Computed values

Formula	Symmetry	System	Functional	Remark	Result
H–Si(100)(2×1) with one Si–H bond per dimer atom	-	loss peak (mostly the Si-H stretch of SiH bonded to three Si) in the infrared difference spectrum (after less before, reacting groups only, field normal to the surface, 20 cm-1 line width) of the step Si-H* + SiMe3(NMe2) → Si-SiMe3* + HNMe2, simulation cell of 1.2 nm²	r2SCAN+rVV10	the product may have lower forms	harmonic wavenumber 2156 cm-1
zinc-blende ZnS	F-43m	Na on Zn's site next to interstitial H, charge 0, C3v symmetry, local vibrational mode: the 5th highest of 8, 2-fold degenerate, in a phonon gap	r2SCAN	its lab check passed, but had no case like this	harmonic wavenumber 265 cm-1
Q³ α-cristobalite SiO₂(101) surface (4.9 SiOH nm⁻²)	-	band of the antisymmetric C-H stretch of CH2 bonded to two C (mixed with the antisymmetric C-H stretch of CH2 bonded to C and Si; one mode per cell) at the reacting site after the step O-H* + Si(nPr)Cl3 → O-Si(nPr)Cl2* + HCl, simulation cell of 1.6 nm²	PBEsol	such values missed their lab check in r2SCAN+rVV10; the product may have lower forms	harmonic wavenumber 2997 cm-1
adsorbate-free (1̄11) face of monoclinic-phase HfO₂	-	band of the antisymmetric C-H stretch of CH3 bonded to N (the lower in wavenumber of 2 such; one mode per cell) at the reacting site after the step SiMe3(NMe2) → SiMe3* + NMe2*, simulation cell of 1.3 nm²	rev-vdW-DF2	such values missed their lab check in r2SCAN+rVV10; the product may have lower forms	harmonic wavenumber 2918 cm-1
GaN	-	fluorine–boron complex (F_N–B_Ga), charge 0, C3v symmetry, local vibrational mode: the 3rd highest of 5	HSE06 at r2SCAN's lattice	may lie within the host's longitudinal optical band	harmonic wavenumber 787 cm-1
4H-SiC	-	hydrogen–boron complex (Hᵢ–B_Si), 4H polytype, charge 0, C3v symmetry, local vibrational mode: the highest of 3, mainly a stretch of C-H	PBEsol at r2SCAN's lattice	-	harmonic wavenumber (96-site cell, one k-point) 2992 cm-1
otherwise H-passivated (110) surface of Ge	-	band of the rock of CH3 bonded to Si (mixed with the wag of SiH2 bonded to C and Ge; 2 modes per cell) at the reacting site after the step SiH3CH3(g) → SiH2CH3* + H* (at two bonded surface atoms (bare Ge and bare Ge)), simulation cell of 1.4 nm²	r2SCAN+rVV10	the product may have lower forms	harmonic wavenumber (intensity-weighted mean) 861 cm-1; harmonic wavenumber with D in place of H 670 cm-1
theta-Al2O3	C2/m	F on O's site next to interstitial H, charge 0, at a 3-fold site of O, C1 symmetry, local vibrational mode: the 3rd highest of 3, a bend or wag of H across its bonds to Al and Al	HSE06 at r2SCAN's lattice	-	harmonic wavenumber 1194 cm-1
gaseous NbF3	-	name: niobium trifluoride	ωB97X-D3(BJ)	a ground state's spin is unsure	harmonic wavenumber (mode 1 of 6 in ascending order) 54 cm-1; harmonic wavenumber (mode 2 of 6 in ascending order) 118 cm-1; harmonic wavenumber (mode 3 of 6 in ascending order) 176 cm-1; harmonic wavenumber (mode 4 of 6 in ascending order) 594 cm-1; harmonic wavenumber (mode 5 of 6 in ascending order) 660 cm-1; harmonic wavenumber (mode 6 of 6 in ascending order) 707 cm-1
HfZrO4	Pc	Ta on Hf's site next to interstitial H, polar orthorhombic phase, Hf and Zr in alternate (001) planes, charge 0, C1 symmetry, local vibrational mode: the 2nd highest of 3	r2SCAN	-	harmonic wavenumber 1268 cm-1; harmonic wavenumber (D in place of the defect's H) 930 cm-1
monoclinic Ga₂O₃	-	carbon at the oxygen position (C_O), charge -1, at a 3-fold site of O, Cs symmetry, local vibrational mode: the highest of 2	PBEsol at r2SCAN's lattice	its lab check passed, but had no case like this	harmonic wavenumber 880 cm-1
baddeleyite (ZrO₂)	-	magnesium–carbon complex (Mg_Zr–C_O), charge +2, at a 3-fold site of O, C1 symmetry, local vibrational mode: the 2nd highest of 3, mainly a stretch of O-C	HSE06 at r2SCAN's lattice	its lab check passed, but had no case like this	harmonic wavenumber 1189 cm-1